Calculated properties

Task: estimate the r²SCAN+U result for KTlUBr6 (space group P-31c).
Answer: magnetic moment on the uranium atom 1.97 μ_B

Q: What does r²SCAN+U give for Cl6InRbU (space group No. 163)?
A: The magnetic moment on the uranium atom is 1.89 μ_B.

Task: estimate the DFT (r2SCAN) result for FeIrRhZn (space group No. 216).
Answer: magnetic moment on the iron atom 3.37 μ_B, magnetic moment on the rhodium atom 0.57 μ_B and magnetic moment on the iridium atom 0.51 μ_B

Task: estimate the DFT (r2SCAN) result for O6Ra2ReZn (space group No. 225).
Answer: magnetic moment on the rhenium atom 0.48 μ_B